Calculations on the elementary step Al(CH3)Cl* → AlCl* + CH3* on NiAl(110) with mixed Al/Ni termination with rev-vdW-DF2 (remark: this method puts whole depositions too far uphill) yield a ΔrE for separately adsorbed species of 0.58 eV.
With r2SCAN+rVV10, we obtain for the reaction Ru(chd)(CO)3 → Ru(chd)(CO)2* + CO (Ru(chd)(CO)3 = tricarbonyl(1,3-cyclohexadiene)ruthenium) at a full inhibitor layer of acetic acid (bound by AcOH + OH* → C2H3O2* + H2O; 0.7 per nm²) on methylated amorphous SiO2 with 2.8 Si-CH3/nm² and 1.4 OH/nm² (model of SiOCH) (1.45 nm² cell) (remark: not checked against measurements; one patch of a glass that a learned potential made; the slab may have a lower form) an energy change of reaction from isolated reactants to adsorbed products of 0.74 eV and a ΔE_rxn (separated reactants → separated products) of 0.97 eV.
With rev-vdW-DF2, we obtain for the reaction IrCp(CO)2* → Ir(cyclo[CCHCHCHCH])(CO)2* + H* on Al/Ir-terminated IrAl(110) (remark: this method puts whole depositions too far uphill) a ΔrE for separately adsorbed species of -0.27 eV.
With optB88-vdW//rev-vdW-DF2, we obtain for SiF2N(CH3)2* → SiFN(CH3)2* + F* on Co/Si-terminated CoSi(100) (remark: not checked against measurements) a ΔrE for separately adsorbed species of 0.93 eV.
Calculations on the reaction B-C + NH3 → B-NH2 + H-C of one molecule with one B-C bond in a-SiBCN (8 at.% H, Si28B24N54C8H10 supercell) (at one 1.55 Å bond picked as typical, with the attacked B bonded to 2 N and 1 C, and the leaving C to 2 B and 2 Si at angles of 99°, 111° and 118° to the bond) with r2SCAN+rVV10 (remark: this method missed its lab check on reaction energies; the glass is a bond-switching model; this glass's gap and easiest reactions may be those of defects) yield an E(product) − E(empty glass) − E(free molecule) of 0.00 eV.
Calculations on the reaction NiCp(NO)* → Ni(Cp)* + NO* on Ni(111) with optB88-vdW//rev-vdW-DF2 (remark: this method puts whole depositions too far uphill) yield a ΔrE for separately adsorbed species of -0.25 eV.
With r2SCAN+rVV10//rev-vdW-DF2, we obtain for the dissociation of adsorbed CH2C(O)O into adsorbed CHC(O)O and H on Mo(110) (remark: not checked against measurements) a ΔrE for separately adsorbed species of 0.03 eV.
Calculations on the etch step *Ti + *NH2 + HBr(g) → *Ti-Br + NH3(g) (HBr turning NH2 into NH3; once the site has reacted with 2 HBr) on bare (100) facet of TiN (1.16 nm² cell) with rev-vdW-DF2//r2SCAN+rVV10 (remark: not checked against measurements) yield a ΔE_rxn (separated reactants → separated products) of -1.29 eV, an overall reaction energy at the most favorable site found, separated reactants to separated products of -1.36 eV, an energy of the adsorbed products relative to the separated reactants, before desorption of -2.21 eV and an E_des of the gaseous product of 0.92 eV.
Calculations on IrCl_ads → Ir_ads + Cl_ads on the (111) surface of iridium with rev-vdW-DF2 (remark: this method puts whole depositions too far uphill) yield a ΔrE for separately adsorbed species of 0.87 eV.
With rev-vdW-DF2//r2SCAN+rVV10, we obtain for the reaction SiH3* → SiH2* + H* (decomposition of an adsorbed fragment; the group's H moves to a surface Si atom that is three or more bonds from its site, and its Si atom bonds to a surface Ge atom that is two bonds from its site) at the two atoms of one dimer (Si-SiH3 and Si-H) on otherwise clean Si(001)-2×1 with one Ge atom replacing the atom at the nearest equivalent top site not bonded to the site (2.36 nm² cell) (remark: not checked against measurements) a ΔrE of -0.05 eV and a ΔEr to the product at the lowest-energy site found of -0.77 eV.
With rev-vdW-DF2, we obtain for the reaction SiCl* + H* → HCl* + Si* on Si-terminated MnP-type RhSi(011) (axes b < a < c) (remark: not checked against measurements) a ΔrE for separately adsorbed species of 0.97 eV.
With optB88-vdW//rev-vdW-DF2, we obtain for the reaction ZrBr4* → ZrBr3* + Br* on Si-terminated ZrSi2(021) (axes c < a < b) (remark: this method puts whole depositions too far uphill) a ΔrE for separately adsorbed species of -0.78 eV.
With rev-vdW-DF2//r2SCAN+rVV10, we obtain for the reaction C3H9OSi* + H* → C3H10OSi at a full inhibitor layer of (dimethylamino)trimethylsilane (bound by SiMe3(NMe2) + H* → SiC3H9* + C2H7N; 2.0 per nm²) on β-Si3N4(0001) with 6.0 OH and 6.0 NH per nm² (1.50 nm² cell) (remark: r2SCAN+rVV10 missed its lab check on layers' densities and losses; the product isn't quite the equation's; the slab has a lower form) an energy of reaction to the separated products of 4.04 eV.
Calculations on the etch step *CoCl + *Cl → CoCl2(g) (the Co is an adatom, and takes Cl from the terrace) on Co(0001) with its terrace covered by 7.1 Cl per nm² (0.84 nm² cell) with rev-vdW-DF2//r2SCAN+rVV10 (remark: not checked against measurements; the product is barely a minimum) yield an energy of reaction to the adsorbed products, desorption energy not included of 0.09 eV.
With r2SCAN+rVV10//rev-vdW-DF2, we obtain for the reaction Al(MeCp)(CH3)2* → Al(MeCp)(CH3)* + CH3* on Al/Sc-terminated Al3Sc(111) (remark: this method puts whole depositions too far uphill) a ΔrE for separately adsorbed species of -0.03 eV.
With r2SCAN+rVV10//rev-vdW-DF2, we obtain for the reaction Al(CH3CH(CH2)CH3)(Cp)* → Al(CH3CH(CH2)CH3)* + (Cp)* on Al-terminated RuAl(100) (remark: this method puts whole depositions too far uphill) a ΔrE for separately adsorbed species of 0.61 eV.
With rev-vdW-DF2, we obtain for the bond scission of adsorbed SiI3N(CH3)2 that gives N(CH3)2* and SiI3* on the Si-terminated (110) surface of Mo3Si (remark: not checked against measurements; an adsorbate has partly split) a ΔrE for separately adsorbed species of -1.15 eV.
Calculations on the reaction BHCl2* → BHCl* + Cl* on Rh(111) with optB88-vdW//rev-vdW-DF2 (remark: not checked against measurements) yield a ΔrE for separately adsorbed species of -0.29 eV.
Calculations on the reaction AlH(N(CH3)2)2* → AlH(N(CH3)2)* + N(CH3)2* on Al-terminated Al3Ti(110) with r2SCAN+rVV10//rev-vdW-DF2 (remark: this method puts whole depositions too far uphill) yield a ΔrE for separately adsorbed species of 0.26 eV.
With r2SCAN+rVV10//rev-vdW-DF2, we obtain for the reaction Hf(NH)I* → HfNI* + H* on Hf/N-terminated HfN(100) (remark: this method puts whole depositions too far uphill; the program warned about an electronic state) a ΔrE for separately adsorbed species of 0.26 eV.
Calculations on the reaction butanal → C4H8O(H)* (in which the surface's Si-H bond parts, with what it took from the surface in brackets) on Si(100)-(2×1), with one H on each dimer atom (1.18 nm² cell) with optB88-vdW//r2SCAN+rVV10 (remark: not checked against measurements) yield a ΔEr for forming the adsorbed products from the non-interacting reactants, with the surface annealed of -1.89 eV.
Calculations on the reaction O-H* + Ru(EtCp)(NC4H4) → O-Ru(EtCp)* + pyrrole (Ru(EtCp)(NC4H4) = (ethylcyclopentadienyl)(pyrrolyl)ruthenium) on hydroxylated monoclinic ZrO2(-111) with 4.5 bridging OH nm⁻² (1.33 nm² cell) with r2SCAN+rVV10 (remark: not checked against measurements) yield an energy change of reaction from isolated reactants to adsorbed products of -1.05 eV, a ΔE_rxn (separated reactants → separated products) of 0.06 eV, an overall reaction energy, separated reactants to separated products (annealed surface) of -0.05 eV and a by-product desorption energy of 1.11 eV.
Calculations on the reaction Ru(C6H6)(chd) → C12H13Ru* + H* (by C-H scission; Ru(C6H6)(chd) = (benzene)(1,3-cyclohexadiene)ruthenium) at a full inhibitor layer of bis(dimethylamino)dimethylsilane (bound by SiMe2(NMe2)2 → SiC6H17N2* + ½ H2; 1.9 per nm²), less one molecule per cell, on clean Ru(0001) surface (1.57 nm² cell) with optB88-vdW//r2SCAN+rVV10 (remark: not checked against measurements) yield an energy change of reaction from isolated reactants to adsorbed products of -2.01 eV.
With PBE0-D3(BJ) on r2SCAN+rVV10 geometries, we obtain for the reaction Si-CH3 + H2O → Si-OH + CH4 of one molecule with one Si-CH3 bond in hydrogenated amorphous silicon carbide (SiC:H) with 42% H (modelled as Si40C44H60) (at one 1.85 Å bond picked for a low transition state, with the attacked Si bonded to 4 C, and the leaving C to 3 H and 1 Si at angles of 105°, 111° and 116° to the bond) (remark: the same calculation in r2SCAN+rVV10 missed its lab check on reaction energies; the glass is a bond-switching model) an energy of reaction (referenced to the free gas and pristine glass, with the byproduct desorbed to the gas phase, negative when favorable) of -1.19 eV.
With rev-vdW-DF2, we obtain for the reaction Mo(Cp)* + H* → Mo* + CpH* on Si-terminated tetragonal MoSi2(112) (remark: this method puts whole depositions too far uphill) a ΔrE for separately adsorbed species of 2.03 eV.
With optB88-vdW//rev-vdW-DF2, we obtain for CHCC dissociation into CH and C2 on the Ni-terminated (100) surface of δ-Ni2Si (lattice axes b < a < c) (remark: not checked against measurements) a ΔrE for separately adsorbed species of 0.47 eV.
With r2SCAN+rVV10//rev-vdW-DF2, we obtain for the reaction HI* + O* → OH* + I* on Al-terminated γ-TiAl(110) (remark: not checked against measurements; the slab's lower magnetic state isn't used) a ΔrE for separately adsorbed species of -0.48 eV.
With r2SCAN on r2SCAN+rVV10 geometries, we obtain for the reaction Si-H + H2 → Si-H + H2 of one molecule with one Si-H bond in hydrogenated a-Si containing 10 atomic percent hydrogen (represented by H12Si108) (lowest found in a search over such bonds) (remark: the same calculation in r2SCAN+rVV10 missed its lab check on reaction energies; a learned potential made the glass; some cells of the glass have a lower form; an exchange, so it measures only a rearrangement of the glass) an energy of reaction (referenced to the free gas and pristine glass, with the byproduct desorbed to the gas phase, negative when favorable) of 0.00 eV.
With r2SCAN+rVV10, we obtain for the reaction Hf(NMe2)4 → C8H23HfN4* + H* (by C-H scission; Hf(NMe2)4 = tetrakis(dimethylamido)hafnium) at a full inhibitor layer of methanesulfonic acid (bound by MeSO3H → CH3SO3* + ½ H2; 5.4 per nm²) on clean Cu(111) surface (1.48 nm² cell) (remark: not checked against measurements; includes a rearrangement of the surface; the inhibitors move aside, over an unknown barrier; the reference layer relaxed to a lower form) an energy change of reaction from isolated reactants to adsorbed products of -1.33 eV.
With rev-vdW-DF2//r2SCAN+rVV10, we obtain for the reaction MoOF4 → MoOF3* + F* (with one of the surface's OH pulled off it and onto the Mo) on a-Al2O3 slab with 7.2 surface OH per nm² (1.11 nm² cell) (remark: not checked against measurements; one patch of a glass that a learned potential made; the slab has a lower form) an energy change of reaction from isolated reactants to adsorbed products of -1.89 eV.
Calculations on the reaction O-H* + HfCl4 → O-HfCl3* + HCl (first ligand exchange) on AlN(10-10) surface terminated by one OH per top-layer Al and one H per top-layer N (0.93 nm² cell) with HSE06-D3(BJ)//r2SCAN+rVV10 (remark: not checked against measurements; other bonds change too) yield a ΔE_rxn from the separated reactants to the separated products of -1.29 eV.
With r2SCAN on r2SCAN+rVV10 geometries, we obtain for the reaction Si-H + HCl → Si-Cl + H2 of one molecule with one Si-H bond in a-SiCN:H with 39 at.% H (modeled as Si36N22C28H54) (at one 1.5 Å bond picked for a low transition state, with the attacked Si bonded to 1 H, 2 N and 1 C, and the leaving H to 1 Si) (remark: the same calculation in r2SCAN+rVV10 missed its lab check on reaction energies; the glass is a bond-switching model) an energy of reaction (referenced to the free gas and pristine glass, with the byproduct desorbed to the gas phase, negative when favorable) of -0.65 eV.